DFT-HSE06 gives silver incorporated on the niobium sublattice in ζ-Nb₂O₅ a shortest Ag–O bond length, q = +6 of 2.03 Å, a Δr(Ag) from the lattice site, q = +6 of 0.09 Å, a shortest Ag–O bond length, q = +5 of 2.04 Å, a Δr(Ag) from the lattice site, q = +5 of 0.14 Å, a shortest Ag–O bond length, q = +1 of 1.95 Å and a Δr(Ag) from the lattice site, q = +1 of 0.42 Å. DFT-HSE06 predicts that Ag on Zn's site in Zn2SnO4 (P4122) (on the 4a site with 6 O neighbours at a mean 2.13 Å) (remark: this charge state isn't settled) has a shortest Ag–O bond length, q = -1 of 2.28 Å and a Δr(Ag) from the lattice site, q = -1 of 0.15 Å.